Calculated properties

ZnTe (zinc telluride) [F-43m], P_{Zn} center, +1 charge state, 1 × 10²⁰ defects per cm³, excluding phonon scattering by free carriers / HSE06 (partly with r²SCAN force constants) + T-matrix and Boltzmann transport (remark: the same calculation in r2SCAN missed its lab check on dopants that give free carriers; from a small supercell, whose images affect the defect strongly) / κL (300 K, defect mass perturbation only): 17.2 W/mK
diamond cubic Si [Fd-3m], Rh_{Si} center, neutral charge state, 1 unpaired electron, defect concentration 1 × 10²⁰ cm⁻³ / r²SCAN + T-matrix and Boltzmann transport (remark: this method missed its lab check; leaves out scattering by the defect's spin or reorientation; rough, as its electronic state depends on the k-points) / phonon thermal conductivity at 300 K with mean free paths limited to 20 nm by boundary scattering: 12.4 W/mK / phonon thermal conductivity at 300 K with mean free paths limited to 100 nm by boundary scattering: 21.9 W/mK / phonon thermal conductivity at 300 K with mean free paths limited to 1000 nm by boundary scattering: 29.6 W/mK
diamond-cubic germanium, substitutional Er, charge state +1, off-center Er, free-carrier scattering neglected, defect concentration 1×10²⁰ cm⁻³ / r²SCAN + T-matrix and Boltzmann transport (remark: this method missed its lab check on dopants that give free carriers; rough, as its electronic state depends on the k-points; sensitive to a small gap between the defect's levels; its structure depends on the supercell's size) / phonon thermal conductivity at 300 K with mean free paths limited to 20 nm by boundary scattering: 5.60 W/mK / phonon thermal conductivity at 300 K with mean free paths limited to 100 nm by boundary scattering: 9.23 W/mK / phonon thermal conductivity at 300 K with mean free paths limited to 1000 nm by boundary scattering: 13.0 W/mK
β-Ga2O3 [C2/m], Au on Ga's site, octahedral Ga site, neutral, 1e20 defects/cm³, averaged over directions / r²SCAN + T-matrix and Boltzmann transport (remark: this method missed its lab check) / phonon thermal conductivity at 300 K with mean free paths limited to 20 nm by boundary scattering: 5.23 W/mK / phonon thermal conductivity at 300 K with mean free paths limited to 100 nm by boundary scattering: 8.02 W/mK / phonon thermal conductivity at 300 K with mean free paths limited to 1000 nm by boundary scattering: 11.9 W/mK
ZnInGaO4 (zinc indium gallium oxide) [R3m], Sr_{Zn} center, direction-averaged, ordered cell, neutral charge state / r²SCAN + T-matrix and Boltzmann transport (remark: this method missed its lab check; the real, disordered material conducts heat much less well) / lattice heat conductivity for 1 × 10¹⁷ defects per cubic centimetre at 300 K: 24.0 W/mK / kL (300 K, defect conc. 1e18 cm⁻³): 23.7 W/mK / κL at 300 K with 1 × 10¹⁹ defects/cm³: 21.7 W/mK / κL at 300 K with 1 × 10²⁰ defects/cm³: 15.6 W/mK / κL at 300 K with 1 × 10²¹ defects/cm³: 7.88 W/mK
c-In2O3, Co_{In} center, In site with S6 point symmetry, q = +1, N_unpaired = 1, no scattering by free carriers, 1×10²⁰ defects per cm³ / PBEsol (partly with r²SCAN force constants) + T-matrix and Boltzmann transport (remark: the same calculation in r2SCAN missed its lab check on dopants that give free carriers; leaves out scattering by the defect's spin or reorientation; the change in the bonds probably reaches beyond the atoms calculated; sensitive to a small gap between the defect's levels) / κL (300 K, defect mass perturbation only): 12.5 W/mK
C [Fd-3m], interstitial Fe, charge +2, no free-carrier scattering, 1e20 defects/cm³ / HSE06 (partly with r²SCAN force constants) + T-matrix and Boltzmann transport (remark: the same calculation in r2SCAN missed its lab check on dopants that give free carriers; from a small supercell, whose images affect the defect strongly) / phonon thermal conductivity at 300 K with mean free paths limited to 20 nm by boundary scattering: 55.8 W/mK / phonon thermal conductivity at 300 K with mean free paths limited to 100 nm by boundary scattering: 122 W/mK / phonon thermal conductivity at 300 K with mean free paths limited to 1000 nm by boundary scattering: 182 W/mK
4H-SiC [P63mc], Mn on C's site, 4H polytype, quasi-cubic (k) C site, charge +1, 2 unpaired electrons, Mn relaxed off the site, like an interstitial beside a vacancy, no free-carrier scattering, averaged over directions / HSE06 (partly with r²SCAN force constants) + T-matrix and Boltzmann transport (remark: the same calculation in r2SCAN missed its lab check on dopants that give free carriers; the defect's scattering is probably a little low; leaves out scattering by the defect's spin or reorientation; from a small supercell, whose images affect the defect strongly) / lattice heat conductivity for 1 × 10¹⁷ defects per cubic centimetre at 300 K: 467 W/mK / kL (300 K, defect conc. 1e18 cm⁻³): 437 W/mK / κL at 300 K with 1 × 10¹⁹ defects/cm³: 322 W/mK / κL at 300 K with 1 × 10²⁰ defects/cm³: 162 W/mK
zinc-blende GeSi [F-43m], Co_{Si} center, ordered structure, neutral charge state with 1 unpaired electron / HSE06 (partly with r²SCAN force constants) + T-matrix and Boltzmann transport (remark: the same calculation in r2SCAN missed its lab check; leaves out scattering by the defect's spin or reorientation; rough, as its electronic state depends on the k-points; the real, disordered material conducts heat much less well) / lattice heat conductivity for 1 × 10¹⁷ defects per cubic centimetre at 300 K: 130 W/mK / kL (300 K, defect conc. 1e18 cm⁻³): 117 W/mK / κL at 300 K with 1 × 10¹⁹ defects/cm³: 78.1 W/mK / κL at 300 K with 1 × 10²⁰ defects/cm³: 31.2 W/mK
wurtzite GaN [P63mc], W on Ga's site, charge +1, 2 unpaired electrons, no free-carrier scattering, 1e20 defects/cm³, averaged over directions / HSE06 (partly with r²SCAN force constants) + T-matrix and Boltzmann transport (remark: the same calculation in r2SCAN missed its lab check on dopants that give free carriers; the defect's scattering is probably a little low; leaves out scattering by the defect's spin or reorientation; from a small supercell, whose images affect the defect strongly) / κ_lat at 300 K with the defect modeled as a pure force-constant perturbation: 154 W/mK
monoclinic HfO2, Se_{O} center, CN = 3 O site, neutral, Se relaxed off the site, 1e20 defects per cm³, setting with a < b < c / PBEsol (partly with r²SCAN force constants) + T-matrix and Boltzmann transport (remark: the same calculation in r2SCAN missed its lab check; the host's anharmonic force constants fit less well than usual) / a-axis phonon thermal conductivity at 300 K: 10.5 W/mK / b-axis lattice thermal conductivity κ_lat at 300 K: 11.9 W/mK / phonon thermal conductivity normal to the (001) plane at 300 K: 9.15 W/mK
rock-salt MgO, Na_{i} center, +1 charge state, excluding phonon scattering by free carriers / r²SCAN + T-matrix and Boltzmann transport (remark: this method missed its lab check on dopants that give free carriers; the defect's scattering is probably a little low; may not be converged in the phonon mesh) / lattice heat conductivity for 1 × 10¹⁷ defects per cubic centimetre at 300 K: 53.7 W/mK / kL (300 K, defect conc. 1e18 cm⁻³): 53.1 W/mK / κL at 300 K with 1 × 10¹⁹ defects/cm³: 49.2 W/mK / κL at 300 K with 1 × 10²⁰ defects/cm³: 34.6 W/mK / κL at 300 K with 1 × 10²¹ defects/cm³: 15.4 W/mK
zinc-blende BP [F-43m], Ta_{i} center, +1 charge state, excluding phonon scattering by free carriers / r²SCAN + T-matrix and Boltzmann transport (remark: this method missed its lab check on dopants that give free carriers; rough, as it's largely extrapolated to long waves) / κL at 300 K with 1 × 10²¹ defects/cm³: 19.9 W/mK
wurtzite AlN, Ag_{Al} center, defect charge +1, spin moment 3 μB, concentration 1·10²⁰ cm⁻³, neglecting scattering by free electrons and holes / r²SCAN + T-matrix and Boltzmann transport (remark: this method missed its lab check on dopants that give free carriers; the defect's scattering is probably a little low; leaves out scattering by the defect's spin or reorientation) / κ_lat perpendicular to c at 300 K: 120 W/mK / κL ∥ c at 300 K: 124 W/mK
rutile SnO2 [P42/mnm], S_{O} center, neutral defects at 1e20 cm⁻³ / HSE06 (partly with r²SCAN force constants) + T-matrix and Boltzmann transport (remark: the same calculation in r2SCAN missed its lab check) / κ_lat perpendicular to c at 300 K: 31.5 W/mK / κL ∥ c at 300 K: 47.4 W/mK
zinc-blende InP [F-43m], Na_{i} center, +1 charge state, excluding phonon scattering by free carriers / HSE06 (partly with r²SCAN force constants) + T-matrix and Boltzmann transport (remark: the same calculation in r2SCAN missed its lab check on dopants that give free carriers; the defect's scattering is probably a little low) / lattice heat conductivity for 1 × 10¹⁷ defects per cubic centimetre at 300 K: 71.6 W/mK / kL (300 K, defect conc. 1e18 cm⁻³): 70.7 W/mK / κL at 300 K with 1 × 10¹⁹ defects/cm³: 63.4 W/mK / κL at 300 K with 1 × 10²⁰ defects/cm³: 38.4 W/mK / κL at 300 K with 1 × 10²¹ defects/cm³: 17.1 W/mK
rutile GeO2 [P42/mnm], interstitial Mg, charge +2, no free-carrier scattering, 1e20 defects/cm³, averaged over directions / r²SCAN + T-matrix and Boltzmann transport (remark: this method missed its lab check on dopants that give free carriers; the defect's scattering is probably a little low) / phonon thermal conductivity at 300 K including only the defect's force-constant perturbation and not its mass: 33.7 W/mK
wurtzite ZnO [P63mc], Pt_{Zn} center, neutral defect with 2 unpaired electrons, Pt moved off its site, 1 × 10²⁰ defects per cm³, directionally averaged / HSE06 (partly with r²SCAN force constants) + T-matrix and Boltzmann transport (remark: the same calculation in r2SCAN missed its lab check; leaves out scattering by the defect's spin or reorientation) / κL (300 K, defect mass perturbation only): 33.4 W/mK / κ_lat at 300 K with the defect modeled as a pure force-constant perturbation: 32.5 W/mK
cubic InAs [F-43m], H_{As} center, neutral, H relaxed off-center, resembling a vacancy-interstitial pair / PBEsol (partly with r²SCAN force constants) + T-matrix and Boltzmann transport (remark: the same calculation in r2SCAN missed its lab check; from a small supercell, whose images affect the defect strongly; the host's gap nearly or wholly closes in this functional; rough, as a distortion around the defect is nearly unstable) / lattice heat conductivity for 1 × 10¹⁷ defects per cubic centimetre at 300 K: 20.7 W/mK / kL (300 K, defect conc. 1e18 cm⁻³): 20.1 W/mK / κL at 300 K with 1 × 10¹⁹ defects/cm³: 16.2 W/mK / κL at 300 K with 1 × 10²⁰ defects/cm³: 8.47 W/mK / κL at 300 K with 1 × 10²¹ defects/cm³: 3.38 W/mK
beta-Si3N4 [P63/m], C_{N} center, C at the 2c N site on the threefold axis, relaxed off-centre, charge +1, free-carrier scattering excluded, defect density 1×10²⁰ cm⁻³, isotropic average / PBEsol (partly with r²SCAN force constants) + T-matrix and Boltzmann transport (remark: the same calculation in r2SCAN missed its lab check on dopants that give free carriers; this method makes the pure crystal's conductivity far too high) / κL (300 K, defect mass perturbation only): 162 W/mK
zinc-blende GaAs [F-43m], interstitial Ta, charge +2, 3 unpaired electrons, no free-carrier scattering, 1e20 defects/cm³ / HSE06 (partly with r²SCAN force constants) + T-matrix and Boltzmann transport (remark: the same calculation in r2SCAN missed its lab check on dopants that give free carriers; the defect's scattering is probably a little low; leaves out scattering by the defect's spin or reorientation) / phonon thermal conductivity at 300 K with mean free paths limited to 20 nm by boundary scattering: 5.13 W/mK / phonon thermal conductivity at 300 K with mean free paths limited to 100 nm by boundary scattering: 9.49 W/mK / phonon thermal conductivity at 300 K with mean free paths limited to 1000 nm by boundary scattering: 15.6 W/mK
AlSb (aluminum antimonide) [F-43m], La_{Al} center, q = 0, La displaced into an interstitial–vacancy-like geometry, n_def = 1 × 10²⁰ cm⁻³ / PBEsol (partly with r²SCAN force constants) + T-matrix and Boltzmann transport (remark: the same calculation in r2SCAN missed its lab check) / phonon thermal conductivity at 300 K with mean free paths limited to 20 nm by boundary scattering: 2.93 W/mK / phonon thermal conductivity at 300 K with mean free paths limited to 100 nm by boundary scattering: 4.73 W/mK / phonon thermal conductivity at 300 K with mean free paths limited to 1000 nm by boundary scattering: 7.18 W/mK
α-Al2O3, F_{i} center, defects of charge +1, no scattering by free electrons or holes, mean over crystal directions / r²SCAN + T-matrix and Boltzmann transport (remark: this method missed its lab check on dopants that give free carriers; the defect's scattering is probably a little low; may not be converged in the phonon mesh) / lattice heat conductivity for 1 × 10¹⁷ defects per cubic centimetre at 300 K: 39.5 W/mK / kL (300 K, defect conc. 1e18 cm⁻³): 39.4 W/mK / κL at 300 K with 1 × 10¹⁹ defects/cm³: 38.0 W/mK / κL at 300 K with 1 × 10²⁰ defects/cm³: 29.7 W/mK / κL at 300 K with 1 × 10²¹ defects/cm³: 14.4 W/mK
cubic GaP, B_{i} center, +1 charge state, 1 × 10²⁰ defects per cm³, excluding phonon scattering by free carriers / r²SCAN + T-matrix and Boltzmann transport (remark: this method missed its lab check on dopants that give free carriers; the defect's scattering is probably a little low) / phonon thermal conductivity at 300 K including only the defect's force-constant perturbation and not its mass: 29.3 W/mK